At the hybrid DFT (HSE06) level, AgAl3As2Te2 (P-4m2) shows a valence-band Nv*K* at the HSE06 level of 2.3, a smallest principal hole effective mass (HSE06) of 0.47 m₀, a HSE06 hole effective mass along the heaviest direction of 3.44 m₀, a HSE06 minimum direct VB1–VB2 splitting near the VBM of 0.13 eV, an assured hole Fermi surface complexity factor (HSE06) of 0.8 and an assured hole density-of-states effective mass (HSE06) of 0.54 m₀. According to hybrid DFT (HSE06), BeCdGe2P4 (I-4) has a valence-band Nv*K* at the HSE06 level of 1.2, a smallest principal hole effective mass (HSE06) of 0.41 m₀, a HSE06 hole effective mass along the heaviest direction of 0.45 m₀, a HSE06 minimum direct VB1–VB2 splitting near the VBM of 0.06 eV, an assured hole Fermi surface complexity factor (HSE06) of 1.2 and an assured hole density-of-states effective mass (HSE06) of 0.49 m₀. According to hybrid DFT (HSE06), tetragonal Ga2SiS (I-42d, no. 122) has a valence-band Nv*K* at the HSE06 level of 5.5, a smallest principal hole effective mass (HSE06) of 0.75 m₀, a HSE06 hole effective mass along the heaviest direction of 0.82 m₀, a HSE06 minimum direct VB1–VB2 splitting near the VBM of 0.02 eV, an assured hole Fermi surface complexity factor (HSE06) of 2.9 and an assured hole density-of-states effective mass (HSE06) of 1.93 m₀. According to hybrid DFT (HSE06), sanmartinite (ZnWO4) has a valence-band Nv*K* at the HSE06 level of 5.0, a smallest principal hole effective mass (HSE06) of 1.65 m₀, a HSE06 hole effective mass along the heaviest direction of 3.50 m₀, a HSE06 minimum direct VB1–VB2 splitting near the VBM of 0.09 eV, an assured hole Fermi surface complexity factor (HSE06) of 2.5 and an assured hole density-of-states effective mass (HSE06) of 3.69 m₀. According to hybrid DFT (HSE06), Rb2P3 (Fmmm) has a valence-band Nv*K* at the HSE06 level of 1.1, a smallest principal hole effective mass (HSE06) of 0.49 m₀, a HSE06 hole effective mass along the heaviest direction of 1.40 m₀, a HSE06 minimum direct VB1–VB2 splitting near the VBM of 0.77 eV, an assured hole Fermi surface complexity factor (HSE06) of 1.1 and an assured hole density-of-states effective mass (HSE06) of 0.83 m₀.